{"compound": "Li₂CuSb", "space_group": "F-43m", "system": "temperature: 300", "method": "Boltzmann equation in PET-MAD, on a structure that the potential relaxed and DFT didn't", "ratio of coherences' conductivity κC to total lattice thermal conductivity at 300 K (Boltzmann equation, machine-learned force field) [%]": 4.95, "four-phonon scattering fraction for heat-carrying phonons at 300 K (BTE, MLIP) [%]": 26.9, "mean free path above which phonons carry half of the heat at 300 K (Boltzmann transport, machine-learned potential) [nm]": 14.9, "300 K lattice thermal conductivity (LTC) along a from the Peierls–Boltzmann equation using a machine-learned potential [W m⁻¹ K⁻¹]": 4.41, "b-axis lattice thermal conductivity at 300 K (machine-learned interatomic potential, phonon BTE) [W m⁻¹ K⁻¹]": 4.41, "κL,c(300 K) from MLIP + phonon BTE [W m⁻¹ K⁻¹]": 4.41}
{"compound": "Mg₃Cd₅Se₁₆", "space_group": "P1", "system": "temperature: 300", "method": "Boltzmann equation in PET-MAD, on a structure that the potential relaxed and DFT didn't", "ratio of coherences' conductivity κC to total lattice thermal conductivity at 300 K (Boltzmann equation, machine-learned force field) [%]": 18.34, "four-phonon scattering fraction for heat-carrying phonons at 300 K (BTE, MLIP) [%]": 5.6, "mean free path above which phonons carry half of the heat at 300 K (Boltzmann transport, machine-learned potential) [nm]": 34.2, "300 K lattice thermal conductivity (LTC) along a from the Peierls–Boltzmann equation using a machine-learned potential [W m⁻¹ K⁻¹]": 1.27, "b-axis lattice thermal conductivity at 300 K (machine-learned interatomic potential, phonon BTE) [W m⁻¹ K⁻¹]": 1.36, "κL,c(300 K) from MLIP + phonon BTE [W m⁻¹ K⁻¹]": 1.28}
{"compound": "MgTa2O6", "space_group": "P42/mnm", "system": "temperature: 300", "method": "Boltzmann equation in PET-MAD, on a structure that the potential relaxed and DFT didn't", "ratio of coherences' conductivity κC to total lattice thermal conductivity at 300 K (Boltzmann equation, machine-learned force field) [%]": 17.16, "four-phonon scattering fraction for heat-carrying phonons at 300 K (BTE, MLIP) [%]": 11.5, "mean free path above which phonons carry half of the heat at 300 K (Boltzmann transport, machine-learned potential) [nm]": 7.1, "300 K lattice thermal conductivity (LTC) along a from the Peierls–Boltzmann equation using a machine-learned potential [W m⁻¹ K⁻¹]": 3.72, "b-axis lattice thermal conductivity at 300 K (machine-learned interatomic potential, phonon BTE) [W m⁻¹ K⁻¹]": 3.72, "κL,c(300 K) from MLIP + phonon BTE [W m⁻¹ K⁻¹]": 3.93}
{"compound": "Cs2RbTlCu4Ge4Se12", "space_group": "P4cc", "system": "temperature: 300", "method": "Boltzmann equation in PET-MAD, on a structure that the potential relaxed and DFT didn't", "ratio of coherences' conductivity κC to total lattice thermal conductivity at 300 K (Boltzmann equation, machine-learned force field) [%]": 50.95, "four-phonon scattering fraction for heat-carrying phonons at 300 K (BTE, MLIP) [%]": 17.5, "mean free path above which phonons carry half of the heat at 300 K (Boltzmann transport, machine-learned potential) [nm]": 2.2, "300 K lattice thermal conductivity (LTC) along a from the Peierls–Boltzmann equation using a machine-learned potential [W m⁻¹ K⁻¹]": 0.23, "b-axis lattice thermal conductivity at 300 K (machine-learned interatomic potential, phonon BTE) [W m⁻¹ K⁻¹]": 0.23, "κL,c(300 K) from MLIP + phonon BTE [W m⁻¹ K⁻¹]": 0.64}
{"compound": "La₃CI₆", "space_group": "P-1", "system": "temperature: 300", "method": "Boltzmann equation in PET-MAD, on a structure that the potential relaxed and DFT didn't", "ratio of coherences' conductivity κC to total lattice thermal conductivity at 300 K (Boltzmann equation, machine-learned force field) [%]": 19.33, "four-phonon scattering fraction for heat-carrying phonons at 300 K (BTE, MLIP) [%]": 14.0, "mean free path above which phonons carry half of the heat at 300 K (Boltzmann transport, machine-learned potential) [nm]": 18.0, "300 K lattice thermal conductivity (LTC) along a from the Peierls–Boltzmann equation using a machine-learned potential [W m⁻¹ K⁻¹]": 0.34, "b-axis lattice thermal conductivity at 300 K (machine-learned interatomic potential, phonon BTE) [W m⁻¹ K⁻¹]": 0.36, "κL,c(300 K) from MLIP + phonon BTE [W m⁻¹ K⁻¹]": 0.33}
{"compound": "ZnBe₃Se₄", "space_group": "P-43m", "system": "temperature: 300", "method": "Boltzmann equation in PET-MAD, on a structure that the potential relaxed and DFT didn't", "ratio of coherences' conductivity κC to total lattice thermal conductivity at 300 K (Boltzmann equation, machine-learned force field) [%]": 0.80, "four-phonon scattering fraction for heat-carrying phonons at 300 K (BTE, MLIP) [%]": 6.3, "mean free path above which phonons carry half of the heat at 300 K (Boltzmann transport, machine-learned potential) [nm]": 150.8, "300 K lattice thermal conductivity (LTC) along a from the Peierls–Boltzmann equation using a machine-learned potential [W m⁻¹ K⁻¹]": 31.29, "b-axis lattice thermal conductivity at 300 K (machine-learned interatomic potential, phonon BTE) [W m⁻¹ K⁻¹]": 31.29, "κL,c(300 K) from MLIP + phonon BTE [W m⁻¹ K⁻¹]": 31.29}
{"compound": "Pb5Bi4Sn2Te11Se2", "space_group": "P-1", "system": "temperature: 300", "method": "Boltzmann equation in PET-MAD, on a structure that the potential relaxed and DFT didn't", "ratio of coherences' conductivity κC to total lattice thermal conductivity at 300 K (Boltzmann equation, machine-learned force field) [%]": 38.07, "four-phonon scattering fraction for heat-carrying phonons at 300 K (BTE, MLIP) [%]": 8.9, "mean free path above which phonons carry half of the heat at 300 K (Boltzmann transport, machine-learned potential) [nm]": 17.7, "300 K lattice thermal conductivity (LTC) along a from the Peierls–Boltzmann equation using a machine-learned potential [W m⁻¹ K⁻¹]": 0.70, "b-axis lattice thermal conductivity at 300 K (machine-learned interatomic potential, phonon BTE) [W m⁻¹ K⁻¹]": 0.68, "κL,c(300 K) from MLIP + phonon BTE [W m⁻¹ K⁻¹]": 0.65}
{"compound": "CdV₄O₉", "space_group": "P4/n", "system": "temperature: 300", "method": "Boltzmann equation in PET-OMat, on a structure that the potential relaxed and DFT didn't", "ratio of coherences' conductivity κC to total lattice thermal conductivity at 300 K (Boltzmann equation, machine-learned force field) [%]": 16.48, "four-phonon scattering fraction for heat-carrying phonons at 300 K (BTE, MLIP) [%]": 10.3, "mean free path above which phonons carry half of the heat at 300 K (Boltzmann transport, machine-learned potential) [nm]": 8.3, "300 K lattice thermal conductivity (LTC) along a from the Peierls–Boltzmann equation using a machine-learned potential [W m⁻¹ K⁻¹]": 2.94, "b-axis lattice thermal conductivity at 300 K (machine-learned interatomic potential, phonon BTE) [W m⁻¹ K⁻¹]": 2.94, "κL,c(300 K) from MLIP + phonon BTE [W m⁻¹ K⁻¹]": 1.83}
{"compound": "MgZnSe₂", "space_group": "P-4m2", "system": "temperature: 300", "method": "Boltzmann equation in PET-MAD, on a structure that the potential relaxed and DFT didn't", "ratio of coherences' conductivity κC to total lattice thermal conductivity at 300 K (Boltzmann equation, machine-learned force field) [%]": 1.39, "four-phonon scattering fraction for heat-carrying phonons at 300 K (BTE, MLIP) [%]": 14.0, "mean free path above which phonons carry half of the heat at 300 K (Boltzmann transport, machine-learned potential) [nm]": 103.6, "300 K lattice thermal conductivity (LTC) along a from the Peierls–Boltzmann equation using a machine-learned potential [W m⁻¹ K⁻¹]": 15.18, "b-axis lattice thermal conductivity at 300 K (machine-learned interatomic potential, phonon BTE) [W m⁻¹ K⁻¹]": 15.18, "κL,c(300 K) from MLIP + phonon BTE [W m⁻¹ K⁻¹]": 10.54}
{"compound": "CsNa₃Ga₄Sb₁₆", "space_group": "Pm", "system": "temperature: 300", "method": "Boltzmann equation in PET-MAD, on a structure that the potential relaxed and DFT didn't", "ratio of coherences' conductivity κC to total lattice thermal conductivity at 300 K (Boltzmann equation, machine-learned force field) [%]": 26.27, "four-phonon scattering fraction for heat-carrying phonons at 300 K (BTE, MLIP) [%]": 21.6, "mean free path above which phonons carry half of the heat at 300 K (Boltzmann transport, machine-learned potential) [nm]": 6.0, "300 K lattice thermal conductivity (LTC) along a from the Peierls–Boltzmann equation using a machine-learned potential [W m⁻¹ K⁻¹]": 0.28, "b-axis lattice thermal conductivity at 300 K (machine-learned interatomic potential, phonon BTE) [W m⁻¹ K⁻¹]": 0.85, "κL,c(300 K) from MLIP + phonon BTE [W m⁻¹ K⁻¹]": 0.28}
{"compound": "AuAlO₂", "space_group": "P6₃/mmc", "system": "temperature: 300", "method": "Boltzmann equation in PET-MAD, on a structure that the potential relaxed and DFT didn't", "ratio of coherences' conductivity κC to total lattice thermal conductivity at 300 K (Boltzmann equation, machine-learned force field) [%]": 0.44, "four-phonon scattering fraction for heat-carrying phonons at 300 K (BTE, MLIP) [%]": 8.4, "mean free path above which phonons carry half of the heat at 300 K (Boltzmann transport, machine-learned potential) [nm]": 75.0, "300 K lattice thermal conductivity (LTC) along a from the Peierls–Boltzmann equation using a machine-learned potential [W m⁻¹ K⁻¹]": 45.21, "b-axis lattice thermal conductivity at 300 K (machine-learned interatomic potential, phonon BTE) [W m⁻¹ K⁻¹]": 45.21, "κL,c(300 K) from MLIP + phonon BTE [W m⁻¹ K⁻¹]": 43.07}
{"compound": "Ni₂GeO₄", "space_group": "Fd-3m", "system": "temperature: 300", "method": "Boltzmann equation in PET-OMat, on a structure that the potential relaxed and DFT didn't", "ratio of coherences' conductivity κC to total lattice thermal conductivity at 300 K (Boltzmann equation, machine-learned force field) [%]": 2.00, "four-phonon scattering fraction for heat-carrying phonons at 300 K (BTE, MLIP) [%]": 3.0, "mean free path above which phonons carry half of the heat at 300 K (Boltzmann transport, machine-learned potential) [nm]": 124.1, "300 K lattice thermal conductivity (LTC) along a from the Peierls–Boltzmann equation using a machine-learned potential [W m⁻¹ K⁻¹]": 28.69, "b-axis lattice thermal conductivity at 300 K (machine-learned interatomic potential, phonon BTE) [W m⁻¹ K⁻¹]": 28.69, "κL,c(300 K) from MLIP + phonon BTE [W m⁻¹ K⁻¹]": 28.69}
{"compound": "ZnSiP₂", "space_group": "I-42d", "system": "temperature: 300", "method": "Boltzmann equation in PET-MAD, on a structure that the potential relaxed and DFT didn't", "ratio of coherences' conductivity κC to total lattice thermal conductivity at 300 K (Boltzmann equation, machine-learned force field) [%]": 0.69, "four-phonon scattering fraction for heat-carrying phonons at 300 K (BTE, MLIP) [%]": 6.2, "mean free path above which phonons carry half of the heat at 300 K (Boltzmann transport, machine-learned potential) [nm]": 386.0, "300 K lattice thermal conductivity (LTC) along a from the Peierls–Boltzmann equation using a machine-learned potential [W m⁻¹ K⁻¹]": 26.43, "b-axis lattice thermal conductivity at 300 K (machine-learned interatomic potential, phonon BTE) [W m⁻¹ K⁻¹]": 26.43, "κL,c(300 K) from MLIP + phonon BTE [W m⁻¹ K⁻¹]": 24.60}
{"compound": "MgHf5TiTaCo7Sb8", "space_group": "R3m", "system": "temperature: 300", "method": "Boltzmann equation in PET-MAD, on a structure that the potential relaxed and DFT didn't", "ratio of coherences' conductivity κC to total lattice thermal conductivity at 300 K (Boltzmann equation, machine-learned force field) [%]": 4.76, "four-phonon scattering fraction for heat-carrying phonons at 300 K (BTE, MLIP) [%]": 3.8, "mean free path above which phonons carry half of the heat at 300 K (Boltzmann transport, machine-learned potential) [nm]": 39.3, "300 K lattice thermal conductivity (LTC) along a from the Peierls–Boltzmann equation using a machine-learned potential [W m⁻¹ K⁻¹]": 6.90, "b-axis lattice thermal conductivity at 300 K (machine-learned interatomic potential, phonon BTE) [W m⁻¹ K⁻¹]": 6.90, "κL,c(300 K) from MLIP + phonon BTE [W m⁻¹ K⁻¹]": 1.91}
{"compound": "Mg₂Zr₂B₂TeO₁₂", "space_group": "C2", "system": "temperature: 300", "method": "Boltzmann equation in PET-MAD, on a structure that the potential relaxed and DFT didn't", "ratio of coherences' conductivity κC to total lattice thermal conductivity at 300 K (Boltzmann equation, machine-learned force field) [%]": 4.42, "four-phonon scattering fraction for heat-carrying phonons at 300 K (BTE, MLIP) [%]": 1.9, "mean free path above which phonons carry half of the heat at 300 K (Boltzmann transport, machine-learned potential) [nm]": 43.9, "300 K lattice thermal conductivity (LTC) along a from the Peierls–Boltzmann equation using a machine-learned potential [W m⁻¹ K⁻¹]": 7.85, "b-axis lattice thermal conductivity at 300 K (machine-learned interatomic potential, phonon BTE) [W m⁻¹ K⁻¹]": 7.02, "κL,c(300 K) from MLIP + phonon BTE [W m⁻¹ K⁻¹]": 7.42}
{"compound": "3R-CuInO₂", "system": "temperature: 300, grain: 50", "method": "Boltzmann equation in PET-MAD, on a structure that the potential relaxed and DFT didn't", "ratio of coherences' conductivity κC to total lattice thermal conductivity at 300 K (Boltzmann equation, machine-learned force field) [%]": 0.65, "four-phonon scattering fraction for heat-carrying phonons at 300 K (BTE, MLIP) [%]": 8.8, "mean free path above which phonons carry half of the heat at 300 K (Boltzmann transport, machine-learned potential) [nm]": 64.7, "300 K lattice thermal conductivity (LTC) along a from the Peierls–Boltzmann equation using a machine-learned potential [W m⁻¹ K⁻¹]": 14.55, "b-axis lattice thermal conductivity at 300 K (machine-learned interatomic potential, phonon BTE) [W m⁻¹ K⁻¹]": 14.55, "κL,c(300 K) from MLIP + phonon BTE [W m⁻¹ K⁻¹]": 24.34}
{"compound": "Fe₈Os₈Al₂₈Si₃", "space_group": "P2", "system": "temperature: 300", "method": "Boltzmann equation in PET-MAD, on a structure that the potential relaxed and DFT didn't", "ratio of coherences' conductivity κC to total lattice thermal conductivity at 300 K (Boltzmann equation, machine-learned force field) [%]": 13.00, "four-phonon scattering fraction for heat-carrying phonons at 300 K (BTE, MLIP) [%]": 6.0, "mean free path above which phonons carry half of the heat at 300 K (Boltzmann transport, machine-learned potential) [nm]": 41.5, "300 K lattice thermal conductivity (LTC) along a from the Peierls–Boltzmann equation using a machine-learned potential [W m⁻¹ K⁻¹]": 4.90, "b-axis lattice thermal conductivity at 300 K (machine-learned interatomic potential, phonon BTE) [W m⁻¹ K⁻¹]": 5.85, "κL,c(300 K) from MLIP + phonon BTE [W m⁻¹ K⁻¹]": 4.69}
{"compound": "Ag2BiNi3O8", "space_group": "P4332", "system": "temperature: 300", "method": "Boltzmann equation in PET-OMat, on a structure that the potential relaxed and DFT didn't", "ratio of coherences' conductivity κC to total lattice thermal conductivity at 300 K (Boltzmann equation, machine-learned force field) [%]": 32.00, "four-phonon scattering fraction for heat-carrying phonons at 300 K (BTE, MLIP) [%]": 6.0, "mean free path above which phonons carry half of the heat at 300 K (Boltzmann transport, machine-learned potential) [nm]": 13.9, "300 K lattice thermal conductivity (LTC) along a from the Peierls–Boltzmann equation using a machine-learned potential [W m⁻¹ K⁻¹]": 1.41, "b-axis lattice thermal conductivity at 300 K (machine-learned interatomic potential, phonon BTE) [W m⁻¹ K⁻¹]": 1.41, "κL,c(300 K) from MLIP + phonon BTE [W m⁻¹ K⁻¹]": 1.41}
{"compound": "Ba₄Ni₃O₉", "space_group": "P321", "system": "temperature: 300", "method": "Boltzmann equation in PET-OMat, on a structure that the potential relaxed and DFT didn't", "ratio of coherences' conductivity κC to total lattice thermal conductivity at 300 K (Boltzmann equation, machine-learned force field) [%]": 37.82, "four-phonon scattering fraction for heat-carrying phonons at 300 K (BTE, MLIP) [%]": 6.8, "mean free path above which phonons carry half of the heat at 300 K (Boltzmann transport, machine-learned potential) [nm]": 14.1, "300 K lattice thermal conductivity (LTC) along a from the Peierls–Boltzmann equation using a machine-learned potential [W m⁻¹ K⁻¹]": 0.94, "b-axis lattice thermal conductivity at 300 K (machine-learned interatomic potential, phonon BTE) [W m⁻¹ K⁻¹]": 0.94, "κL,c(300 K) from MLIP + phonon BTE [W m⁻¹ K⁻¹]": 1.64}
{"compound": "NiSnSi2O7", "space_group": "C2", "system": "temperature: 300", "method": "Boltzmann equation in PET-OMat, on a structure that the potential relaxed and DFT didn't", "ratio of coherences' conductivity κC to total lattice thermal conductivity at 300 K (Boltzmann equation, machine-learned force field) [%]": 8.00, "four-phonon scattering fraction for heat-carrying phonons at 300 K (BTE, MLIP) [%]": 16.0, "mean free path above which phonons carry half of the heat at 300 K (Boltzmann transport, machine-learned potential) [nm]": 20.3, "300 K lattice thermal conductivity (LTC) along a from the Peierls–Boltzmann equation using a machine-learned potential [W m⁻¹ K⁻¹]": 3.39, "b-axis lattice thermal conductivity at 300 K (machine-learned interatomic potential, phonon BTE) [W m⁻¹ K⁻¹]": 4.13, "κL,c(300 K) from MLIP + phonon BTE [W m⁻¹ K⁻¹]": 4.96}
{"compound": "LaGd₃O₆", "space_group": "Ia-3", "system": "temperature: 300", "method": "Boltzmann equation in PET-OMat, on a structure that the potential relaxed and DFT didn't", "ratio of coherences' conductivity κC to total lattice thermal conductivity at 300 K (Boltzmann equation, machine-learned force field) [%]": 9.65, "four-phonon scattering fraction for heat-carrying phonons at 300 K (BTE, MLIP) [%]": 2.6, "mean free path above which phonons carry half of the heat at 300 K (Boltzmann transport, machine-learned potential) [nm]": 95.0, "300 K lattice thermal conductivity (LTC) along a from the Peierls–Boltzmann equation using a machine-learned potential [W m⁻¹ K⁻¹]": 6.62, "b-axis lattice thermal conductivity at 300 K (machine-learned interatomic potential, phonon BTE) [W m⁻¹ K⁻¹]": 6.62, "κL,c(300 K) from MLIP + phonon BTE [W m⁻¹ K⁻¹]": 6.62}
{"compound": "KSnN", "space_group": "P6₃mc", "system": "temperature: 300", "method": "Boltzmann equation in PET-MAD, on a structure that the potential relaxed and DFT didn't", "ratio of coherences' conductivity κC to total lattice thermal conductivity at 300 K (Boltzmann equation, machine-learned force field) [%]": 0.00, "four-phonon scattering fraction for heat-carrying phonons at 300 K (BTE, MLIP) [%]": 18.0, "mean free path above which phonons carry half of the heat at 300 K (Boltzmann transport, machine-learned potential) [nm]": 30.6, "300 K lattice thermal conductivity (LTC) along a from the Peierls–Boltzmann equation using a machine-learned potential [W m⁻¹ K⁻¹]": 18.55, "b-axis lattice thermal conductivity at 300 K (machine-learned interatomic potential, phonon BTE) [W m⁻¹ K⁻¹]": 18.55, "κL,c(300 K) from MLIP + phonon BTE [W m⁻¹ K⁻¹]": 2.95}
{"compound": "ScTa3O6", "space_group": "P63/mcm", "system": "temperature: 300", "method": "Boltzmann equation in PET-MAD, on a structure that the potential relaxed and DFT didn't", "ratio of coherences' conductivity κC to total lattice thermal conductivity at 300 K (Boltzmann equation, machine-learned force field) [%]": 0.56, "four-phonon scattering fraction for heat-carrying phonons at 300 K (BTE, MLIP) [%]": 4.9, "mean free path above which phonons carry half of the heat at 300 K (Boltzmann transport, machine-learned potential) [nm]": 107.5, "300 K lattice thermal conductivity (LTC) along a from the Peierls–Boltzmann equation using a machine-learned potential [W m⁻¹ K⁻¹]": 52.17, "b-axis lattice thermal conductivity at 300 K (machine-learned interatomic potential, phonon BTE) [W m⁻¹ K⁻¹]": 52.17, "κL,c(300 K) from MLIP + phonon BTE [W m⁻¹ K⁻¹]": 9.10}
{"compound": "GeTeS", "space_group": "I4₁/acd", "system": "temperature: 300", "method": "Boltzmann equation in PET-MAD, on a structure that the potential relaxed and DFT didn't", "ratio of coherences' conductivity κC to total lattice thermal conductivity at 300 K (Boltzmann equation, machine-learned force field) [%]": 25.61, "four-phonon scattering fraction for heat-carrying phonons at 300 K (BTE, MLIP) [%]": 15.5, "mean free path above which phonons carry half of the heat at 300 K (Boltzmann transport, machine-learned potential) [nm]": 6.6, "300 K lattice thermal conductivity (LTC) along a from the Peierls–Boltzmann equation using a machine-learned potential [W m⁻¹ K⁻¹]": 0.43, "b-axis lattice thermal conductivity at 300 K (machine-learned interatomic potential, phonon BTE) [W m⁻¹ K⁻¹]": 0.43, "κL,c(300 K) from MLIP + phonon BTE [W m⁻¹ K⁻¹]": 0.49}